r²SCAN+rVV10 predicts that a free-standing HfO2 slab (parent phase: tetragonal P42/nmc, orientation: (101), cation layers: 5) (planes indexed using lattice constants 3.6, 3.6, 5.2 Å, after adsorption of 1 HCl on each face of the 45 Å² cell) (remark: the same calculation in HSE06 missed its lab check; sensitive to the arrangement of H; the k-mesh can miss a band edge) has an ionisation energy I from bulk Ev (mean of top and bottom faces) of 8.14 eV.
one-shot HSE06 on r²SCAN+rVV10 orbitals and geometries gives an isolated slab with 8 metal-atom layers built from bulk P21/c ZrO2 in the (110) orientation (1 O removed per 39 Å² of each surface, with 2 Cl added in place of each) (remark: not checked against measurements; the k-mesh can miss a band edge) a VBM depth below the mean vacuum level of the two faces of 9.07 eV, an electron affinity referenced to the mean vacuum level of the two surfaces of 4.12 eV and a theoretical VBM–CBM gap (counting any surface states) of 5.0 eV.
one-shot HSE06 on r²SCAN+rVV10 orbitals and geometries predicts that an isolated slab with 8 metal-atom layers built from bulk P21/c Hf0.5Zr0.5O2 in the (110) orientation (alternating Hf/Zr planes, under -1.5% in-plane biaxial strain, no adsorbates) (remark: not checked against measurements; the k-mesh can miss a band edge) has an E_vac − E_VBM at the surface with the higher E_vac of 6.66 eV, a surface ionization potential on the side where the vacuum level lies lower of 6.61 eV, an electron affinity Eea of the termination with the higher vacuum energy of 1.47 eV, an electron affinity (EA) on the lower-vacuum-level side of 1.42 eV and a theoretical VBM–CBM gap (counting any surface states) of 5.2 eV.